Simulation summary

* P-6m2 MoP(10-10) on F-43m GaN(100): r²SCAN+rVV10 shortest distance across 1.62 Å, interface dipole -1.45 eV